Q: What does PBEsol give for Al hopping between interstitial positions in zinc-blende gallium(III) arsenide (path: the lowest for long-range travel, charge +1)?
A: The diffusion barrier is 1.38 eV.

Q: What does LAK ΔSCF on r2SCAN geometries give for the nearest metal to an H on metal at an O vacancy holding two H (charge +2) in a-In-Ga-O (cation ratio In:Ga = 1:1) (remark: not checked against measurements; a learned potential made the glass; some sites aren't minima in HSE06)?
A: The Ga 2p XPS BE shift variability between sites where the probed atom is Ga (1 SD, n = 4) is 0.30 eV.

Task: estimate the LAK on r2SCAN geometries result for a Zn atom (bonded to 5 O; 2.59 Å from the defect) at interstitial H (charge -1; as a hydroxyl; nearest metals Zn at 2.3 Å, Zn at 2.6 Å, In at 2.9 Å, In at 3.0 Å and In at 3.3 Å) in low-density non-crystalline InGaZnO<sub>4</sub> (mass density 5.24 g/cm³) (remark: such values missed their lab check; a learned potential made the glass; metals trap two of the electrons, and in HSE06 such forms are almost never as stable as charge +1).
Answer: ⁶⁷Zn NMR quadrupolar coupling parameter C_Q -14.6 MHz

Q: What does PBE0-D3(BJ) give for the gas-phase reaction BBr2 → BBr + Br (remark: not checked against measurements)?
A: The bond dissociation energy at 298 K (as an enthalpy) is 300.1 kJ mol⁻¹ and the reaction entropy ΔS<sub>r</sub> (298 K, 1 bar) is 107 J/(mol K).

Task: estimate the LAK result for CeCo4B4-type YRh<sub>4</sub>B<sub>4</sub> (geometry optimized at the r²SCAN level).
Answer: ρλ along the a axis at constant λ 12.8 ×10⁻¹⁶ Ω m², ρ₀λ product along c (constant mean free path approximation) 15.8 ×10⁻¹⁶ Ω m² and resistivity × mean free path (constant MFP, based on direction-averaged conductivity) 13.6 ×10⁻¹⁶ Ω m²

Task: estimate the transition-state theory on rev-vdW-DF2//r2SCAN+rVV10 result for the reaction SiCl3* + H* → SiCl2* + HCl(g) (elimination from an adsorbed fragment; the group's Cl leaves with the other site's H, and its Si atom bonds to that site) at neighbouring atoms of two dimers in one row (Ge-SiCl3 and Ge-H) on otherwise H-covered Si(001)-2×1 (2.36 nm² cell) (remark: not checked against measurements).
Answer: log10 of the rate coefficient for crossing the barrier, in s⁻¹, at 400 °C -4.6, log10 of the rate coefficient for crossing the barrier, in s⁻¹, at 600 °C -0.4, log10 of the rate coefficient for crossing the barrier, in s⁻¹, at 800 °C 2.3 and log10 of the rate coefficient for crossing the barrier, in s⁻¹, at 1000 °C 4.1

Q: What does ωB97X-D3(BJ) give for gaseous V(SiH2Cl)Cl3?
A: The magnitude of the dipole moment is 0.35 D.

Task: estimate the RPBE//rev-vdW-DF2 result for the reaction CH2CO* → CH2* + CO* on Ru(10-15) (remark: the saddle is mainly another motion than the bond's breaking).
Answer: activation energy from the adsorbed reactant 0.25 eV and transition-state energy referenced to the vapour-phase reactant -1.02 eV

Q: What does r2SCAN+rVV10 give for polar orthorhombic (Pca21) ZrO<sub>2</sub> with Al on 6.25% of the cation sites and compensating vacancies on 1.56% of the O sites (uniform cation-plane-crossing switching path through Pbcm (oxygen crosses), (001) film, ε<sub>biax</sub> = -2%, one quasirandom Zr<sub>30</sub>Al<sub>2</sub>O<sub>63</sub> cell)?
A: The average relative displacement of anions and cations on polarization reversal is 0.697 angstrom and the average dynamical charge per anion along the switching path is -1.97 e.

Q: What does r2SCAN give for the nitrogen-on-oxygen substitutional defect in amorphous indium-gallium-zinc oxide (In:Ga:Zn molar ratio of 3:1:2) (site mean, E<sub>F</sub> set to the CBM, μ values = ½E(N<sub>2</sub>) and ½E(O<sub>2</sub>)) (remark: a learned potential made the glass; not checked against measurements, and a related check on crystals missed)?
A: The defect formation energy, q = +1 is 5.13 eV and the defect formation energy, q = -1 is 4.33 eV.

Task: estimate the r2SCAN+rVV10 result for polar orthorhombic (Pca21) ZrO<sub>2</sub> with Ba on 3.12% of the cation sites and compensating vacancies on 1.56% of the O sites (uniform cation-plane-crossing switching path through Pbcm (oxygen crosses), (001) film, ε<sub>biax</sub> = +3%, one quasirandom Zr<sub>31</sub>BaO<sub>63</sub> cell) (remark: not checked against measurements).
Answer: polarization switching barrier 142.7 meV per formula unit, energy of the switched state relative to the initial state, with the dopant sites unchanged 0.0 meV per formula unit and spontaneous polarization P<sub>s</sub> (half the switched charge along c) 70.9 μC/cm2

Task: estimate the RPBE//rev-vdW-DF2 result for the reaction Ru(dmbd)(CO)2* → Ru(dmbd)(CO)* + CO* on Al-terminated RuAl(100) (dmbd: 2,3-dimethylbutadiene) (remark: this method puts whole depositions too far uphill).
Answer: reaction energy relative to isolated adsorbed species, without coadsorbate interactions -0.34 eV

Q: What does rev-vdW-DF2//r2SCAN+rVV10 give for the reaction [C2H5O]* + HfCl4 → Cl* + [C2H5O]HfCl3 at a full inhibitor layer of ethanol (bound by EtOH → C2H5O* + ½ H2; 5.9 per nm²), less one molecule per cell, on Mo (110), bare (cell footprint 1.54 nm²) (remark: not checked against measurements; the reference layer relaxed to a lower form)?
A: The E(adsorbed products) − E(separated reactants) is -0.87 eV and the ΔE<sub>rxn</sub> (separated reactants → separated products) is 0.14 eV.

Q: What does scalar-relativistic r2SCAN give for a pair of neutral Be and Ne atoms in vacuum (minimum-energy electronic state among those found)?
A: The HOMO eigenvalue at an interatomic distance of 2 Å is -5.15 eV, the HOMO eigenvalue at an interatomic distance of 2.2 Å is -5.33 eV, the HOMO eigenvalue at an interatomic distance of 2.4 Å is -5.46 eV, the HOMO eigenvalue at an interatomic distance of 2.6 Å is -5.56 eV, the HOMO eigenvalue at an interatomic distance of 2.8 Å is -5.63 eV and the HOMO eigenvalue at an interatomic distance of 3 Å is -5.67 eV.

Task: estimate the r2SCAN+rVV10 result for the reaction SbH3(g) → SbH2* + H* (dissociative adsorption) at facing atoms of two dimer rows (bare Si and bare Si) on clean Si(001)-2×1 (2.36 nm² cell) (remark: its k-points omit Γ, so the gap may be too wide).
Answer: vacuum-aligned highest occupied eigenvalue of the initial slab -5.35 eV and slab LUMO energy relative to vacuum before the reaction step -4.77 eV

Task: estimate the r2SCAN result for diffusion of the Al vacancy along the coincidence interface of NiAl(110) with Si-terminated 3C-SiC(111) (surface cell ratio 10:14, misorientation 10.9°, ε1 = 1.4% and ε2 = -0.6% in SiC) (remark: this method missed its lab check; an idealized interface).
Answer: E<sub>segr</sub> vs the same defect in bulk NiAl (<0 = bound) -0.56 eV